trigonal BAl2P2Sb (P3m1) was studied in DFT-PBEsol, where its bulk modulus equals 89 GPa.
Within DFT-r2SCAN, monoclinic MgBeGe2As2P2 (C2) is found to have a bulk modulus of 73 GPa.
Within DFT-PBEsol, monoclinic Mn2Fe (C2/c) is found to have a bulk modulus of 317 GPa.
Within PET-MAD-S 1.6 (machine-learned potential), orthorhombic TaVGe (Fmmm) is found to have a bulk modulus of 173 GPa.
orthorhombic W5Cu (Cmmm) was studied in PET-OMat-S (machine-learned potential), where its bulk modulus equals 253 GPa.
HfVSe2Te2 (P2/m) was studied in rVV10, where its bulk modulus equals 35 GPa.
Within PET-OMAD-S (machine-learned potential), TiSiC2 (P3m1) is found to have a bulk modulus of 180 GPa.
tetragonal LaIrSiO (P4/nmm) was studied in DFT-PBEsol, where its bulk modulus equals 168 GPa.
Within PET-OMAD-S (machine-learned potential), Ti6ZnSi (Pm-3) is found to have a bulk modulus of 119 GPa.
Within DFT-PBEsol, In6PSb5 (Pmm2) is found to have a bulk modulus of 46 GPa.
Within DFT-PBEsol, Cs2SeN2 (R-3m) is found to have a bulk modulus of 15 GPa.
La6N4SeS (C2/m) was studied in DFT-PBEsol, where its bulk modulus equals 111 GPa.
Within DFT-HSE06, cubic FrCs3At4 (Im-3m) is found to have a bulk modulus of 10 GPa.
tetragonal WCuIrRh (I-4m2) was studied in PET-OMat-S (machine-learned potential), where its bulk modulus equals 267 GPa.
Within PET-OMat-S (machine-learned potential), orthorhombic Co2PdNi3As3 (Amm2) is found to have a bulk modulus of 164 GPa.
Ni2AuSn2 (P3m1) was studied in DFT-PBEsol, where its bulk modulus equals 134 GPa.